DFT results

Ca3YLu2Co6 [Cmmm] by r²SCAN+rVV10 -> formation energy from the elements 0.30 eV atom⁻¹